## the sublimation 1/2 Rh2(C8H10F3N2)4(s) → RhC16F6H20N4(g) (C8H10F3N2 has SMILES CC(C)(C)c1cc(C(F)(F)F)[n-]n1), molecular crystal, space group I41/a, 2 formula units per primitive cell, an ordered model of a disordered crystal
r2SCAN+rVV10//rev-vdW-DF2 results
remark: the same calculation in rev-vdW-DF2 missed its lab check on differences between like compounds
ΔE_sub (static, no vibrations): 367.5 kJ/mol
latent heat of sublimation at 298 K, estimated by subtracting 2RT from the static energy: 362.6 kJ/mol

## sublimation Ag2(C10H19N2)2(s) → Ag2(C10H19N2)2(g) (C10H19N2 has SMILES CC(C)(C)N=C1CCC(C)(C)[N-]1), crystalline molecular solid, P21/c symmetry, primitive-cell Z = 2
PBE0-D4//rev-vdW-DF2 results
remark: the same calculation in rev-vdW-DF2 missed its lab check on differences between like compounds
ΔE_sub (static, no vibrations): 141.2 kJ/mol
latent heat of sublimation at 298 K, estimated by subtracting 2RT from the static energy: 136.3 kJ/mol
van der Waals (D4) contribution to the static-lattice sublimation energy: 161.1 kJ/mol

## the sublimation Al2Br6(s) → Al2Br6(g), molecular crystal, space group P21/c, 2 formula units per primitive cell
PBE0-D4//rev-vdW-DF2 results
remark: the same calculation in rev-vdW-DF2 missed its lab check on differences between like compounds
ΔE_sub (static, no vibrations): 104.8 kJ/mol
enthalpy of sublimation at 298 K: 100.0 kJ/mol
van der Waals (D4) contribution to the static-lattice sublimation energy: 113.4 kJ/mol

## sublimation Sn3(Me)6S3(s) → Sn3(Me)6S3(g), crystallizing as discrete molecules in P43212, with Z = 4 for the primitive cell
r2SCAN-D4//rev-vdW-DF2 results
remark: the same calculation in rev-vdW-DF2 missed its lab check on differences between like compounds
ΔE_sub (static, no vibrations): 108.5 kJ/mol
latent heat of sublimation at 298 K, estimated by subtracting 2RT from the static energy: 103.5 kJ/mol
van der Waals (D4) contribution to the static-lattice sublimation energy: 70.3 kJ/mol

## Fe(CO)5 (solid), crystalline molecular solid, C2/c symmetry, primitive-cell Z = 2
r2SCAN+rVV10//rev-vdW-DF2 results
remark: the same calculation in rev-vdW-DF2 missed its lab check on differences between like compounds
ΔE_sub (static, no vibrations): 64.6 kJ/mol
enthalpy of sublimation at 298 K: 59.7 kJ/mol

## solid Ru(C5Me5)2, molecular crystal, space group Cmce, 2 formula units per primitive cell, hypothetical packing copied from the Fe analogue
r2SCAN-D4//rev-vdW-DF2 results
remark: the same calculation in rev-vdW-DF2 missed its lab check on differences between like compounds
ΔE_sub (static, no vibrations): 95.1 kJ/mol
enthalpy of sublimation at 298 K: 90.3 kJ/mol
van der Waals (D4) contribution to the static-lattice sublimation energy: 69.8 kJ/mol

## sublimation 1/2 Ga2(tBu)4(C2H6NO)2(s) → GaC10H24NO(g) (C2H6NO has SMILES CN(C)[O-]), crystalline molecular solid, P-1 symmetry, primitive-cell Z = 2
PBE0-D4//rev-vdW-DF2 results
remark: the same calculation in rev-vdW-DF2 missed its lab check on differences between like compounds
ΔE_sub (static, no vibrations): 134.7 kJ/mol
latent heat of sublimation at 298 K, estimated by subtracting 2RT from the static energy: 129.7 kJ/mol

## sublimation Zr2(C6H18N4Si)2(NMe2)4(s) → Zr2(C6H18N4Si)2(NMe2)4(g) (C6H18N4Si has SMILES CN(C)[Si]([N-2])(N(C)C)N(C)C), crystalline molecular solid, C2/c symmetry, primitive-cell Z = 2
PBE0-D4//rev-vdW-DF2 results
remark: the same calculation in rev-vdW-DF2 missed its lab check on differences between like compounds
ΔE_sub (static, no vibrations): 135.7 kJ/mol
enthalpy of sublimation at 298 K: 133.4 kJ/mol
van der Waals (D4) contribution to the static-lattice sublimation energy: 167.4 kJ/mol

## sublimation of 2 mol of solid BeCl2 to 1 mol of gaseous Be2Cl4, chain structure, space group Ibam, 2 formula units per primitive cell
PBE0-D4//rev-vdW-DF2 results
remark: the same calculation in rev-vdW-DF2 missed its lab check on differences between like compounds
ΔE_sub (static, no vibrations): 164.7 kJ/mol
enthalpy of sublimation at 298 K: 160.8 kJ/mol

## solid Nb(C5H4tBu)2Cl2, crystallizing as discrete molecules in P212121, with Z = 4 for the primitive cell
rev-vdW-DF2 results
remark: this method missed its lab check on differences between like compounds; this functional's sublimation energies depend on the pseudopotentials
ΔE_sub (static, no vibrations): 158.1 kJ/mol
latent heat of sublimation at 298 K, estimated by subtracting 2RT from the static energy: 153.2 kJ/mol
ΔE (crystal → unrelaxed gas-phase molecules): 163.4 kJ/mol
negative of the monomer deformation energy in the crystal (−E_def): -5.3 kJ/mol

## HgCl2 (solid), molecular crystal, space group Pnma, Z = 4
r2SCAN+rVV10//rev-vdW-DF2 results
remark: the same calculation in rev-vdW-DF2 missed its lab check on differences between like compounds
ΔE_sub (static, no vibrations): 92.3 kJ/mol
enthalpy of sublimation at 298 K: 88.7 kJ/mol

## sublimation 1/2 Zr2(acac)2(OiPr)6(s) → ZrC14H28O5(g), molecular crystal, sp. gr. P-1, Z(primitive) = 1
PBE0-D4//rev-vdW-DF2 results
remark: the same calculation in rev-vdW-DF2 missed its lab check on differences between like compounds; the volume may be wrong, to judge by measurements
ΔE_sub (static, no vibrations): 148.4 kJ/mol
enthalpy of sublimation at 298 K: 144.9 kJ/mol

## solid W(C6H9)(C5H5)(CO)2 (C6H9 has SMILES C1=CCCC[CH-]1), hypothetical molecular crystal isostructural with its chromium counterpart, space group P21/c, 4 formula units per primitive cell
r2SCAN+rVV10//rev-vdW-DF2 results
remark: the same calculation in rev-vdW-DF2 missed its lab check on differences between like compounds
ΔE_sub (static, no vibrations): 118.9 kJ/mol
latent heat of sublimation at 298 K, estimated by subtracting 2RT from the static energy: 113.9 kJ/mol

## solid Sc(iPr-guan)3, crystalline molecular solid, P-1 symmetry, primitive-cell Z = 2
PBE0-D4//rev-vdW-DF2 results
remark: the same calculation in rev-vdW-DF2 missed its lab check on differences between like compounds
ΔE_sub (static, no vibrations): 120.5 kJ/mol
enthalpy of sublimation at 298 K: 117.1 kJ/mol
van der Waals (D4) contribution to the static-lattice sublimation energy: 149.5 kJ/mol

## sublimation Ga2(NEt2)2H4(s) → Ga2(NEt2)2H4(g), hypothetical molecular crystal isostructural with its aluminum counterpart, space group P21/c, 2 formula units per primitive cell
r2SCAN+rVV10//rev-vdW-DF2 results
remark: the same calculation in rev-vdW-DF2 missed its lab check on differences between like compounds
ΔE_sub (static, no vibrations): 90.5 kJ/mol
latent heat of sublimation at 298 K, estimated by subtracting 2RT from the static energy: 85.5 kJ/mol

## solid In2(C4H10N2O2)(Me)4 (C4H10N2O2 has SMILES CN([O-])CCN(C)[O-]), molecular crystal, space group Pbcn, 4 formula units per primitive cell, hypothetical packing copied from the Ga analogue
PBE0-D4//rev-vdW-DF2 results
remark: the same calculation in rev-vdW-DF2 missed its lab check on differences between like compounds; the real compound may be bridged, and far less volatile
ΔE_sub (static, no vibrations): 101.8 kJ/mol
latent heat of sublimation at 298 K, estimated by subtracting 2RT from the static energy: 96.8 kJ/mol
van der Waals (D4) contribution to the static-lattice sublimation energy: 99.3 kJ/mol

## solid Mo(C16H20)(Me)2 (C16H20 has SMILES CC(C)(c1ccc[cH-]1)C(C)(C)c1ccc[cH-]1), hypothetical molecular crystal isostructural with its tungsten counterpart, space group P21/c, 4 formula units per primitive cell
r2SCAN+rVV10//rev-vdW-DF2 results
remark: the same calculation in rev-vdW-DF2 missed its lab check on differences between like compounds
ΔE_sub (static, no vibrations): 122.4 kJ/mol
latent heat of sublimation at 298 K, estimated by subtracting 2RT from the static energy: 117.4 kJ/mol

## solid In(hfac)(Me)2, molecular crystal, SG I41/a, 8 f.u./primitive cell, disordered structure treated as ordered
rev-vdW-DF2 results
remark: this method missed its lab check on differences between like compounds; the volume may be wrong, to judge by measurements; a free molecule has an imaginary mode; this functional's sublimation energies depend on the pseudopotentials
ΔE_sub (static, no vibrations): 89.8 kJ/mol
enthalpy of sublimation at 298 K: 83.5 kJ/mol
ΔE (crystal → unrelaxed gas-phase molecules): 100.5 kJ/mol
negative of the monomer deformation energy in the crystal (−E_def): -10.7 kJ/mol

## solid Ti(C13H15)(C7H7) (C13H15 has SMILES CC(C)(C)[c-]1ccc2ccccc21, C7H7 has SMILES C1=CC=C[CH-]C=C1), hypothetical molecular crystal isostructural with its zirconium counterpart, space group P21/c, 4 formula units per primitive cell
r2SCAN+rVV10//rev-vdW-DF2 results
remark: the same calculation in rev-vdW-DF2 missed its lab check on differences between like compounds
ΔE_sub (static, no vibrations): 135.0 kJ/mol
latent heat of sublimation at 298 K, estimated by subtracting 2RT from the static energy: 130.0 kJ/mol

## solid Ir(acac)3, molecular crystal, space group P21/c, 4 formula units per primitive cell, hypothetical packing copied from the Cr analogue
r2SCAN-D4//rev-vdW-DF2 results
remark: the same calculation in rev-vdW-DF2 missed its lab check on differences between like compounds
ΔE_sub (static, no vibrations): 139.1 kJ/mol
enthalpy of sublimation at 298 K: 132.2 kJ/mol
van der Waals (D4) contribution to the static-lattice sublimation energy: 83.5 kJ/mol

## solid Ru(C9H12)(C6H10)(CO) (C9H12 has SMILES C1=CC2CC=CC(C1)C2, C6H10 has SMILES C=C(C)C(=C)C), molecular crystal, space group P-1, 2 formula units per primitive cell
r2SCAN-D4//rev-vdW-DF2 results
remark: the same calculation in rev-vdW-DF2 missed its lab check on differences between like compounds
ΔE_sub (static, no vibrations): 99.7 kJ/mol
latent heat of sublimation at 298 K, estimated by subtracting 2RT from the static energy: 94.7 kJ/mol
van der Waals (D4) contribution to the static-lattice sublimation energy: 68.3 kJ/mol

## sublimation Ga2(NEt2)2(tBu)2H2(s) → Ga2(NEt2)2(tBu)2H2(g), crystalline molecular solid, P21/c symmetry, primitive-cell Z = 2
PBE0-D4//rev-vdW-DF2 results
remark: the same calculation in rev-vdW-DF2 missed its lab check on differences between like compounds
ΔE_sub (static, no vibrations): 101.7 kJ/mol
latent heat of sublimation at 298 K, estimated by subtracting 2RT from the static energy: 96.7 kJ/mol
van der Waals (D4) contribution to the static-lattice sublimation energy: 115.9 kJ/mol

## sublimation Ti2(C6H12O2)2(dmae)4(s) → Ti2(C6H12O2)2(dmae)4(g) (C6H12O2 has SMILES CC(C)([O-])C(C)(C)[O-]), molecular crystal, sp. gr. P-1, Z(primitive) = 1
PBE0-D4//rev-vdW-DF2 results
remark: the same calculation in rev-vdW-DF2 missed its lab check on differences between like compounds
ΔE_sub (static, no vibrations): 142.8 kJ/mol
latent heat of sublimation at 298 K, estimated by subtracting 2RT from the static energy: 137.9 kJ/mol
van der Waals (D4) contribution to the static-lattice sublimation energy: 172.0 kJ/mol

## IrF6 (solid), molecular crystal, space group Pnma, Z = 4
rev-vdW-DF2 results
remark: this method missed its lab check on differences between like compounds; this functional's sublimation energies depend on the pseudopotentials
ΔE_sub (static, no vibrations): 38.4 kJ/mol
enthalpy of sublimation at 298 K: 33.3 kJ/mol
ΔE (crystal → unrelaxed gas-phase molecules): 38.4 kJ/mol
negative of the monomer deformation energy in the crystal (−E_def): 0.0 kJ/mol

## solid Mg(thd)2(tmeda), molecular crystal, space group P21/c, 4 formula units per primitive cell, an ordered model of a disordered crystal
rev-vdW-DF2 results
remark: this method missed its lab check on differences between like compounds; this functional's sublimation energies depend on the pseudopotentials
ΔE_sub (static, no vibrations): 138.5 kJ/mol
latent heat of sublimation at 298 K, estimated by subtracting 2RT from the static energy: 133.5 kJ/mol
ΔE (crystal → unrelaxed gas-phase molecules): 143.9 kJ/mol
negative of the monomer deformation energy in the crystal (−E_def): -5.4 kJ/mol

## sublimation 1/2 Ga2(C8H14BO)2(Me)4(s) → GaBC10H20O(g) (C8H14BO has SMILES [O-]B1C2CCCC1CCC2), molecular crystal, space group Ibam, 2 formula units per primitive cell
PBE0-D4//rev-vdW-DF2 results
remark: the same calculation in rev-vdW-DF2 missed its lab check on differences between like compounds
ΔE_sub (static, no vibrations): 173.8 kJ/mol
latent heat of sublimation at 298 K, estimated by subtracting 2RT from the static energy: 168.9 kJ/mol

## sublimation Zn2(S2CNEt2)2(Et)2(s) → Zn2(S2CNEt2)2(Et)2(g), crystalline molecular solid, P21/c symmetry, primitive-cell Z = 2
rev-vdW-DF2 results
remark: this method missed its lab check on differences between like compounds; this functional's sublimation energies depend on the pseudopotentials
ΔE_sub (static, no vibrations): 169.9 kJ/mol
enthalpy of sublimation at 298 K: 167.0 kJ/mol
ΔE (crystal → unrelaxed gas-phase molecules): 175.9 kJ/mol
negative of the monomer deformation energy in the crystal (−E_def): -6.1 kJ/mol

## the sublimation 1/2 Al2(C7H17N2O)2(Me)4(s) → AlC9H23N2O(g) (C7H17N2O has SMILES CN(C)CC([O-])CN(C)C), molecular crystal, space group P-1, 1 formula unit per primitive cell, hypothetical packing copied from the In analogue, an ordered model of a disordered crystal
PBE0-D4//rev-vdW-DF2 results
remark: the same calculation in rev-vdW-DF2 missed its lab check on differences between like compounds
ΔE_sub (static, no vibrations): 122.5 kJ/mol
latent heat of sublimation at 298 K, estimated by subtracting 2RT from the static energy: 117.6 kJ/mol

## bulk solid W(C2HF6P)(CO)5 (C2HF6P structure in SMILES: FC(F)(F)PC(F)(F)F), crystalline molecular solid, P-1 symmetry, primitive-cell Z = 2
PBE0-D4//rev-vdW-DF2 results
remark: the same calculation in rev-vdW-DF2 missed its lab check on differences between like compounds
ΔE_sub (static, no vibrations): 88.2 kJ/mol
enthalpy of sublimation at 298 K: 82.7 kJ/mol
van der Waals (D4) contribution to the static-lattice sublimation energy: 92.6 kJ/mol

## solid Ga(C7H11N2)(Me)2 (C7H11N2 has SMILES CN(C)Cc1ccc[n-]1), molecular crystal, space group P21/c, 4 formula units per primitive cell, hypothetical packing copied from the Al analogue
r2SCAN-D4//rev-vdW-DF2 results
remark: the same calculation in rev-vdW-DF2 missed its lab check on differences between like compounds
ΔE_sub (static, no vibrations): 93.8 kJ/mol
latent heat of sublimation at 298 K, estimated by subtracting 2RT from the static energy: 88.9 kJ/mol
van der Waals (D4) contribution to the static-lattice sublimation energy: 52.4 kJ/mol

## solid Zn(tBu)2, molecular crystal, space group Pnma, Z = 4
r2SCAN+rVV10//rev-vdW-DF2 results
remark: the same calculation in rev-vdW-DF2 missed its lab check on differences between like compounds
ΔE_sub (static, no vibrations): 81.4 kJ/mol
enthalpy of sublimation at 298 K: 77.1 kJ/mol

## solid Sn(C7H15N2O)2 (C7H15N2O has SMILES CN(C)C([O-])=NC(C)(C)C), molecular crystal, space group P-1, 2 formula units per primitive cell
PBE0-D4//rev-vdW-DF2 results
remark: the same calculation in rev-vdW-DF2 missed its lab check on differences between like compounds
ΔE_sub (static, no vibrations): 107.3 kJ/mol
enthalpy of sublimation at 298 K: 102.2 kJ/mol
van der Waals (D4) contribution to the static-lattice sublimation energy: 119.5 kJ/mol